Na2Li2SeTe (P4mm, no. 99)
functional: PET-OMat-S (machine-learned potential)
second-order elastic constant C44: 17.36 GPa
ν_VRH: 0.235
polycrystalline longitudinal sound velocity: 3.869 km s⁻¹
S-wave velocity of the polycrystalline material: 2.278 km s⁻¹
Debye temperature derived from elastic moduli: 264.9 K

MgCdZn3Se5 (R3m, no. 160)
functional: PET-OMat-S (machine-learned potential)
second-order elastic constant C44: 18.40 GPa

TaSi7C8 (R3m)
functional: SevenNet-0 (machine-learned potential)
second-order elastic constant C44: 86.94 GPa
ν_VRH: 0.281
polycrystalline longitudinal sound velocity: 8.739 km s⁻¹
S-wave velocity of the polycrystalline material: 4.821 km s⁻¹
Debye temperature derived from elastic moduli: 721.4 K

CrZr4NbN6 (P-3m1, no. 164)
functional: PET-OMat-S (machine-learned potential)
second-order elastic constant C44: 161.8 GPa
ν_VRH: 0.276
polycrystalline longitudinal sound velocity: 7.537 km s⁻¹
S-wave velocity of the polycrystalline material: 4.195 km s⁻¹
Debye temperature derived from elastic moduli: 619.1 K

InGa3Te4 (P3m1, no. 156)
functional: PET-OMat-S+D3(BJ) (machine-learned potential)
second-order elastic constant C44: 11.40 GPa
ν_VRH: 0.253

GaAlPSb (R3m)
functional: PET-OMat-S (machine-learned potential)
second-order elastic constant C44: 29.94 GPa

B4N3P (P-6m2, no. 187)
functional: GFN1-xTB (tight binding)
remark: doubtful: it relaxed to a cell whose proportions differ from the given one's by over 8%
second-order elastic constant C44: 2.76 GPa

Al2NP (R3m, no. 160)
functional: PET-OMat-S (machine-learned potential)
second-order elastic constant C44: 55.06 GPa